First-principles data

[r²SCAN+U] Na4Mn11O24 in No. 12 (remark: the magnetic order is undecided): net spin moment = 0.85 μB per atom
[PBEsol] Mo2Co3Si Laves phase: shear modulus G = 159 GPa, E = 404 GPa